GdInCl6 (C2, No. 5)
functional: r2SCAN+rVV10 shifted to the HSE06 gap
RI (λ = 589 nm, ⊥ ab plane): 1.80
refractive index for 589 nm light polarised parallel to the a-axis: 1.84
refractive index n along [010] at λ = 589 nm: 1.84

KCdAu3(CN)6 (P312, No. 149)
functional: r2SCAN shifted to the HSE06 gap
ordinary-ray index of refraction at a wavelength of 589 nm: 1.98
real part of the refractive index for E ∥ c at 589 nm: 2.02

RbLi2ScCl6 (R-3, No. 148)
functional: r2SCAN+rVV10 shifted to the HSE06 gap
ordinary-ray index of refraction at a wavelength of 589 nm: 1.67
real part of the refractive index for E ∥ c at 589 nm: 1.65

NaSc(SeO3)2 (Pnma, No. 62)
functional: r2SCAN shifted to the HSE06 gap
refractive index for 589 nm light polarised parallel to the a-axis: 1.79
refractive index n along [010] at λ = 589 nm: 1.91
real part of the refractive index for E ∥ c at 589 nm: 1.87

SrBeGe2O6 (C2/c, No. 15)
functional: r2SCAN shifted to the HSE06 gap
589 nm index of refraction with vibration direction approximately normal to (100): 1.70
refractive index n along [010] at λ = 589 nm: 1.71
RI at 589 nm (4° from the c axis): 1.74

LiAg2VSe4 (I-42m, No. 121)
functional: r2SCAN+rVV10 shifted to the HSE06 gap
ordinary-ray index of refraction at a wavelength of 589 nm: 3.69
real part of the refractive index for E ∥ c at 589 nm: 4.31

BaLaGaO4 (P212121)
functional: r2SCAN shifted to the HSE06 gap
refractive index for 589 nm light polarised parallel to the a-axis: 1.97
refractive index n along [010] at λ = 589 nm: 2.00
real part of the refractive index for E ∥ c at 589 nm: 1.99

MgReF6 (R-3, No. 148)
functional: r2SCAN shifted to the HSE06 gap
ordinary-ray index of refraction at a wavelength of 589 nm: 1.52
real part of the refractive index for E ∥ c at 589 nm: 1.53

KYbSiS4 (P21, No. 4)
functional: r2SCAN shifted to the HSE06 gap
index of refraction at 589 nm almost perpendicular to the ab-plane: 2.43
n (λ = 589 nm, E at 11° to b): 2.86
refractive index at 589 nm in a direction 13° from the a axis: 2.99

NaPb2LaSe4 (P2/m, No. 10)
functional: r2SCAN+rVV10 shifted to the HSE06 gap
refractive index at 589 nm in a direction 38° from the a axis: 3.22
refractive index n along [010] at λ = 589 nm: 3.29
RI at 589 nm (19° from the c axis): 3.38

AgAuAl2O4 (P-6m2, No. 187)
functional: r2SCAN shifted to the HSE06 gap
ordinary-ray index of refraction at a wavelength of 589 nm: 2.87
real part of the refractive index for E ∥ c at 589 nm: 2.34

Ca3Mg2Fe(CO3)6 (P-1, No. 2)
functional: r2SCAN+U shifted to the HSE06 gap
n (λ = 589 nm, E at 28° to b): 1.56
refractive index at 589 nm in a direction 13° from the a axis: 1.75
RI at 589 nm (30° from the c axis): 1.76

SmDyBr3 (C2/m)
functional: r2SCAN+rVV10 shifted to the HSE06 gap
refractive index at 589 nm in a direction 9° from the a axis: 1.81
index of refraction at 589 nm almost perpendicular to the ab-plane: 2.78
refractive index n along [010] at λ = 589 nm: 2.39

YBiV2O8 (I-4m2)
functional: r2SCAN shifted to the HSE06 gap + SOC
ordinary-ray index of refraction at a wavelength of 589 nm: 2.19
real part of the refractive index for E ∥ c at 589 nm: 2.42

BaSmCl5 (C2/c, No. 15)
functional: r2SCAN+rVV10 shifted to the HSE06 gap
RI at 589 nm (43° from the c axis): 1.87
refractive index at 589 nm in a direction 46° from the a axis: 1.90
refractive index n along [010] at λ = 589 nm: 1.90

C14H14Cl2Zr (C2/c, No. 15)
functional: r2SCAN+rVV10 shifted to the HSE06 gap
real part of the refractive index for E ∥ c at 589 nm: 1.87
refractive index n along [010] at λ = 589 nm: 1.92
refractive index at 589 nm normal to the bc plane: 2.06